Calculated properties

At the r2SCAN meta-GGA level, RbN$_3$ (rubidium azide) in I4/mcm, tetragonal (using the KN$_3$ cell parameters) shows a wavenumber of the lowest-lying optical phonon at the Brillouin zone centre (negative if imaginary) of 60.24 cm^-1, a mean high-frequency relative permittivity of 2.663, an isotropically averaged refractive index n(λ → ∞) of 1.632 and a n$_e$ − n$_o$ of -0.216.